r2SCAN+U shifted to the HSE06 gap run on B2Ca2FeO6 in P-1 finished: long-wavelength refractive index = 1.80, high-frequency dielectric constant = 3.23, refractive index at 589 nm = 1.82, long-wavelength birefringence = 0.067, refractive-index anisotropy at 589 nm = 0.070, Abbe number Vd = 47
r2SCAN+rVV10 shifted to the HSE06 gap run on Br8NaNpPb2 in P2/m finished: long-wavelength refractive index = 1.95, high-frequency dielectric constant = 3.79, refractive index at 589 nm = 2.01, long-wavelength birefringence = 0.024, refractive-index anisotropy at 589 nm = 0.031, Abbe number Vd = 22
r2SCAN shifted to the HSE06 gap run on CsAgTc2O8 in C2/m finished: long-wavelength refractive index = 2.02, high-frequency dielectric constant = 4.06, refractive index at 589 nm = 2.10, long-wavelength birefringence = 0.112, refractive-index anisotropy at 589 nm = 0.162, Abbe number Vd = 15
r2SCAN+rVV10 shifted to the HSE06 gap run on Bi2GaK2Li in Ibam finished: long-wavelength refractive index = 3.26, high-frequency dielectric constant = 10.6, refractive index at 589 nm = 3.91, long-wavelength birefringence = 0.409, refractive-index anisotropy at 589 nm = 0.903, direct absorption edge (α = 1 μm⁻¹) = 1.15 eV
r2SCAN shifted to the HSE06 gap run on FeGaOsTa in F-43m finished: long-wavelength refractive index = 4.42, high-frequency dielectric constant = 19.5, refractive index at 589 nm = 5.16, direct absorption edge (α = 1 μm⁻¹) = 1.75 eV, calculated absorption edge offset above Eg = 0.62 eV, direct absorption edge (α = 10 μm⁻¹) = 2.14 eV
r2SCAN+rVV10 shifted to the HSE06 gap run on CaNp2Cl8 in C2/m finished: long-wavelength refractive index = 1.85, high-frequency dielectric constant = 3.41, refractive index at 589 nm = 1.88, long-wavelength birefringence = 0.122, refractive-index anisotropy at 589 nm = 0.146, Abbe number Vd = 30
r2SCAN+rVV10 shifted to the HSE06 gap run on Cl2O3Si2 in R-3 finished: long-wavelength refractive index = 1.55, high-frequency dielectric constant = 2.39, refractive index at 589 nm = 1.56, long-wavelength birefringence = 0.001, refractive-index anisotropy at 589 nm = 0.001, Abbe number Vd = 69
r2SCAN shifted to the HSE06 gap run on CuO6ScTe in P42nm finished: long-wavelength refractive index = 2.43, high-frequency dielectric constant = 5.89, refractive index at 589 nm = 2.94, long-wavelength birefringence = 0.035, refractive-index anisotropy at 589 nm = 0.150, direct absorption edge (α = 1 μm⁻¹) = 2.21 eV
r2SCAN+rVV10 shifted to the HSE06 gap run on BiNaPo2 in R-3m finished: long-wavelength refractive index = 4.22, high-frequency dielectric constant = 17.8, refractive index at 589 nm = 5.49, long-wavelength birefringence = 0.530, refractive-index anisotropy at 589 nm = 0.628, direct absorption edge (α = 1 μm⁻¹) = 1.04 eV
r2SCAN+rVV10 shifted to the HSE06 gap run on Ba2ScNpS6 in P21/c finished: long-wavelength refractive index = 2.68, high-frequency dielectric constant = 7.20, refractive index at 589 nm = 3.10, long-wavelength birefringence = 0.062, refractive-index anisotropy at 589 nm = 0.270, direct absorption edge (α = 1 μm⁻¹) = 1.60 eV
r2SCAN+rVV10 shifted to the HSE06 gap run on BrF4Tl5 in C2/m finished: long-wavelength refractive index = 2.22, high-frequency dielectric constant = 4.92, refractive index at 589 nm = 2.36, long-wavelength birefringence = 0.094, refractive-index anisotropy at 589 nm = 0.119, direct absorption edge (α = 1 μm⁻¹) = 2.74 eV
r2SCAN shifted to the HSE06 gap run on LiBaCoH6 in P312 finished: long-wavelength refractive index = 1.91, high-frequency dielectric constant = 3.64, refractive index at 589 nm = 1.96, long-wavelength birefringence = 0.035, refractive-index anisotropy at 589 nm = 0.039, Abbe number Vd = 24
r2SCAN shifted to the HSE06 gap run on F6Rb2SnZn in Fm-3m finished: long-wavelength refractive index = 1.65, high-frequency dielectric constant = 2.73, refractive index at 589 nm = 1.69, Abbe number Vd = 26, direct absorption edge (α = 1 μm⁻¹) = 5.11 eV, calculated absorption edge offset above Eg = 0.64 eV
r2SCAN+rVV10 shifted to the HSE06 gap run on CsCrP2Se2S5 in C2 finished: long-wavelength refractive index = 2.32, high-frequency dielectric constant = 5.40, refractive index at 589 nm = 2.47, long-wavelength birefringence = 0.181, refractive-index anisotropy at 589 nm = 0.246, Abbe number Vd = 10
r2SCAN shifted to the HSE06 gap run on boron subphosphide in R-3m finished: long-wavelength refractive index = 2.65, high-frequency dielectric constant = 7.02, refractive index at 589 nm = 2.74, long-wavelength birefringence = 0.036, refractive-index anisotropy at 589 nm = 0.046, Abbe number Vd = 26 [measured: refractive index = 2.8 (at 589 nm, in the basal plane, 300 K)]
r2SCAN+U shifted to the HSE06 gap run on Cr2O5V in I41/amd finished: long-wavelength refractive index = 2.29, high-frequency dielectric constant = 5.24, refractive index at 589 nm = 2.47, long-wavelength birefringence = 0.238, refractive-index anisotropy at 589 nm = 0.354, direct absorption edge (α = 1 μm⁻¹) = 2.81 eV